Simulation summary

With r²SCAN, we obtain for Mn substituting for Ga at the Ga core of a 90° Shockley partial in GaAs (space group F-43m) (Burgers vector 1/6⟨112⟩, line along ⟨110⟩, glide plane (111), core structure: glide set, with the double-period reconstruction, one defect per 16.0 Å of line) (remark: not checked against measurements; includes the potential of a charged line, which depends on the cell) a (+1/-1) transition level above the bulk valence band maximum for the defect at the dislocation core of 0.49 eV.
Calculations on a free-standing (010) film of 6 cation layers cut from polar orthorhombic (Pca21) ZrO2 (polar axis c, at +3% biaxial strain, bare) with r2SCAN on r2SCAN+rVV10 geometries (remark: not checked against measurements; it may have no barrier to the lower form; only metastable) yield a γ<sub>surf</sub> (mean of both faces, relative to the equally strained crystal) of 1.72 J m-2, an energy with respect to strain-free monoclinic bulk (P21/c) of 612.4 meV per cation and a magnitude of the vacuum-level step across the film of 0.00 eV.
Calculations on the gas-phase reaction Rh(iPr-amd)(CO)2 → Rh(CO)2 + iPr-amd (iPr-amd: N,N'-diisopropylacetamidinato) with PBE0-D3(BJ) yield a smallest Rh-N interatomic distance to the leaving ligand in the reactant of 2.068 angstrom, a maximum Rh–N bond distance to the dissociating ligand in the undissociated reactant of 2.072 angstrom, an overall Wiberg-Mayer bond order between the leaving ligand and the rest of the complex of 0.78, a net Bader charge on the leaving group in the reactant of -0.39 e and a D<sub>e</sub> to unrelaxed fragments of 449 kJ mol⁻¹.
With transition-state theory on HSE06-D3(BJ)//r2SCAN+rVV10, we obtain for the reaction C7H18NO2Si* + H* → C3H9N + C4H10O2Si* at a full inhibitor layer of (3-aminopropyl)triethoxysilane (bound by APTES + H* → SiC7H18NO2* + C2H6O; 1.4 per nm²) on amorphous SiO2 with 4.1 OH per nm² (1.45 nm² cell) (remark: r2SCAN+rVV10 missed its lab check on layers' densities and losses; a higher saddle may lie on the way; one patch of a glass that a learned potential made; the saddle covers only part of the step; the slab has a lower form) a log10 of the site-normalised net rate (s⁻¹) at 150 °C, parallel reactions not considered of -15.6, a log10 of the site-normalised net rate (s⁻¹) at 250 °C, parallel reactions not considered of -9.9, a log10 of the site-normalised net rate (s⁻¹) at 350 °C, parallel reactions not considered of -6.1 and a log10 of the site-normalised net rate (s⁻¹) at 450 °C, parallel reactions not considered of -3.3.
With optB88-vdW//r2SCAN+rVV10, we obtain for the reaction Si2H6 → SiH2(SiH3)* + H* (opening one of the surface's Si-Si bonds) on Cl-capped silicon (100)-(2×1) surface, one Cl on each atom of the dimers (1.18 nm² cell) (remark: not checked against measurements) a reaction energy before product desorption, relative to the separated reactants of 0.53 eV.
With r²SCAN, we obtain for a Si dangling bond (backed by three Si, a centre of the Pb family) near the interface of Si(001)/SiO<sub>2</sub> interface, model 3 (0.9 Å into the Si from interface 1) (remark: one site in one model; one charge is only metastable; the same calculation in HSE06 failed its lab check) a (+1/0) charge transition level above the Si VBM of -0.15 eV.
With harmonic transition-state theory on rev-vdW-DF2, we obtain for cleavage of hydrogen from surface-bound SiH<sub>2</sub>CH<sub>3</sub>, with SiHCH<sub>3</sub> and H both staying adsorbed, on tetragonal WSi<sub>2</sub>(112) terminated by silicon (remark: this method missed its lab check on barriers; the saddle has no imaginary mode on a rigid slab) a base-10 logarithm of the forward reaction rate constant in s⁻¹ at 200 °C of 9.5, a base-10 logarithm of the forward reaction rate constant in s⁻¹ at 300 °C of 9.8, a base-10 logarithm of the forward reaction rate constant in s⁻¹ at 400 °C of 10.1 and a lg(k<sub>rev</sub>/s⁻¹) at 300 °C, site-normalised, unit coverages of 7.0.
With r2SCAN-D4//ωB97X-D3(BJ), we obtain for the gas-phase dissociation TiCpCl2 → TiCl2 + Cp (remark: not checked against measurements) a 0 K bond dissociation energy of 4.05 eV.
Calculations on an O atom (bonded to 2 In, 1 Ga and 1 Zn; 3.55 Å from the defect) at interstitial H (charge -1; as a hydroxyl; nearest metals Ga at 2.4 Å, Zn at 2.6 Å, Ga at 2.6 Å, In at 2.7 Å and In at 2.9 Å) in a-InGaZnO<sub>4</sub> cooled at a rate of 3 × 10¹² K/s with HSE06 on r2SCAN geometries (remark: such values missed their lab check; a learned potential made the glass; metals trap two of the electrons, and in HSE06 such forms are almost never as stable as charge +1; includes a lasting rearrangement of the glass) yield a ¹⁷O NMR quadrupolar coupling parameter C_Q of -1.70 MHz.
Calculations on Zn at the Ti position (ZnTi) in rutile TiO<sub>2</sub> (space group P4<sub>2</sub>/mnm) with r²SCAN (remark: this charge state isn't settled) yield a nearest-neighbor Zn-O distance (charge state +1) of 1.89 angstrom and a displacement of Zn from the lattice site in charge state +1 of 0.34 angstrom.
Calculations on the gas-phase dissociative electron attachment e⁻ + Ir(C5Me5)(CO)2 → Ir(CO)2 + C5Me5⁻ with r2SCAN-D4//ωB97X-D3(BJ) (remark: not checked against measurements) yield a thermochemical reaction threshold ΔE(0 K) of 2.92 eV.
With r²SCAN, we obtain for Al2O3 (space group R-3c) (corundum-type structure, in tension along [0001], other stresses relaxed) (remark: not checked against measurements; in r2SCAN an instability sets in before the peak) an engineering strain corresponding to the ideal tensile strength of 20 %.